Calculated properties

Calculations on Ge5SiSn4 (No. 8) with DFT (LDA) (remark: doubtful: it includes the strain energy of another functional's geometry) yield a ΔH_mix relative to Sn2Si3 (C2/m) and Sn2Ge3 (C2/m) of 4.785 meV/atom.
With DFT-HSE06, we obtain for Sc3Au2Sn3 (P-62m) (on the lattice of Sc3Ir2Sn3) a theoretical band-gap energy of 0.0 eV.
With DFT-r2SCAN, we obtain for Cu2GaInSe4 (No. 82) a lattice parameter along the a axis of 5.680 Å, a unit-cell parameter c of 12.49 Å, a density of 5.172 g/cc and an average nearest-neighbor distance of 2.331 Å.
With DFT-PBEsol, we obtain for Cd2Sc (No. 191) (lattice fixed to that of YCd2) a density of electronic states g(E) within roughly 0.2 eV on either side of the Fermi level of 0.886 states/eV per atom, a mean carrier speed at the Fermi energy of 4.336 10⁵ m/s, a Drude ħω_p (rms average over x, y and z) of 5.011 eV, a bare in-plane plasma frequency ω_p,ab of 4.452 eV, a Drude plasma frequency for light polarized along c of 5.975 eV and a (ρλ)_avg over directions of 10.40 10⁻¹⁶ Ω m².